DFT results

(2×1) Si(100) with one hydrogen atom chemisorbed on each atom of the surface dimers, etch step (*O)(*Si)(*SiH)SiH + H2O2(g) → (*Si)(*SiH)SiH(OH) + *OOH (H2O2 breaking the Si-O back bond; O inserted in one of its back bonds), 1.18 nm² cell by HSE06-D3(BJ)//r2SCAN+rVV10 (remark: its k-points omit Γ, so the gap may be too wide) -> calculated gap of the thin slab with its surface states (before the step) 2.29 eV, highest occupied level of the slab (before the step, relative to vacuum) -5.59 eV, lowest unoccupied level of the slab (before the step, relative to vacuum) -3.31 eV, calculated gap of the thin slab with its surface states (after the step, with any gaseous product gone) 2.30 eV, highest occupied level of the slab (after the step, with any gaseous product gone, relative to vacuum) -5.22 eV, lowest unoccupied level of the slab (after the step, with any gaseous product gone, relative to vacuum) -2.92 eV